Computed values

Within r2SCAN, the (110) face of L21 Co₂ZnGe is found to have a work function of 4.84 eV.